DFT results

In4AlGa3O12 (R3, No. 146)
functional: MACE-MPA-0 (machine-learned potential)
remark: doubtful: the cell and its end members may not have kept one structure
energy of mixing from InAlO3 and InGaO3 in the R32 structure: 0.557 meV/atom